With RPBE, we obtain for the (010) surface of CrB-type ScSi [Cmcm] a RPBE molecular adsorption energy of N$_{2}$ of -0.32 eV.
Calculations on MgCd3(CO3)4 [R-3] with HSE06 yield a calculated energy band gap of 5.02 eV.
Calculations on intermetallic CsTl$_{3}$Bi$_{2}$ [P6/mmm] with r2SCAN+rVV10 yield a crystallographic density D$_{x}$ of 8.88 g/cm^3, an energy above the convex hull of competing phases of 183 meV/atom, a cohesive energy of 2.19 eV atom⁻¹ and a DOS at the Fermi level of 0.51 per eV per atom.
Calculations on S at infinite dilution in ordered Zr$_{0.25}$Ti$_{0.75}$N [Cmmm] with r2SCAN yield a solution energy of S on the N site of -0.48 eV, a solution energy of S on the N site at saturation of 2.26 eV and a change in supercell volume on replacing one nitrogen atom with sulfur of 11.2 Å³.